Calculated properties

Compound  Space group  System  Functional  Result
orthorhombic TeSeO₄  Ima2, no. 46  Ir_Te  the study of a defect (r2SCAN, against HSE06's band edges)  defect's formation energy in mid-gap, under the growth that favours it 2.39 eV
hexagonal NbNaO₂  P6₃/mmc, no. 194  -  HSE  theoretical least direct gap 2.41 eV; theoretical band gap with spin-orbit coupling 2.26 eV
orthorhombic GaS₂H  Pca2₁, no. 29  atoms: as cut  G0W0@r2SCAN  theoretical band gap by G0W0 4.15 eV
cubic WTbSrKO₆  F-43m, no. 216  -  r²SCAN  density 6.56 g/cm³; energy above competing phases 29 meV/atom
AgZnGaTe3  Cm  -  the study of doping limits (r2SCAN+rVV10, against HSE06's band edges)  n-type doping limit below the conduction-band bottom 0.44 eV; p-type doping limit above the valence-band top -0.18 eV
La12Ga20O47Te  P1  (001) surface  r²SCAN  surface energy 1.03 J/m²
monoclinic Co₂Fe₈Ge  C2/m, no. 12  -  r²SCAN  volume 11.6 Å³ per atom
orthorhombic Cu₅BaP₃  Cmcm, no. 63  Hᵢ  r²SCAN  change of the cell's net moment with one H atom added 0.00 μB